DFT results

AlN, C incorporated on the N sublattice complexed with a vacancy on the Al sublattice, charge -1, spin 1/2, about Cs symmetry, nucleus: Al with 4 N at 1.86 to 1.89 Å, 1.89 Å from the atom with the most spin by r2SCAN on HSE06 geometries (remark: this charge is never the stable one; the isotropic part lacks core polarization) → a_iso(²⁷Al) -24.1 MHz, ²⁷Al anisotropic hyperfine constant b (A∥ = a + 2b) 0.99 MHz
corundum (Al₂O₃), oxygen divacancy, charge -1, spin 1/2, about Ci symmetry, nucleus: Al with 5 O at 1.88 to 1.98 Å, 2.86 Å from the atom with the most spin, mean of 2 alike by hybrid DFT (HSE06) (remark: the isotropic part lacks core polarization) → a_iso(²⁷Al) 43.9 MHz, ²⁷Al anisotropic hyperfine constant b (A∥ = a + 2b) 2.30 MHz